Calculated properties

Crystal  Case  Method  Remark  Activation barrier (from the adsorbed state) [eV]  Transition-state energy (relative to the separated reactants) [eV]  Reverse barrier (from the adsorbed products) [eV]  Overall barrier (largest rise from any state to a later one, desorption included) [eV]
amorphous SiO2 with 4.1 F per nm²  ligand transfer F* + AlCl3 → Cl* + AlFCl2, which hands Cl to a top Si atom (originally bonded to 3 O and 1 F), 1.45 nm² cell  rev-vdW-DF2//r2SCAN+rVV10  r2SCAN+rVV10 missed its lab check on barriers; a higher saddle may lie on the way; one patch of a glass that a learned potential made; the surface is metastable, as it has a lower form  0.99  0.28  0.78  0.99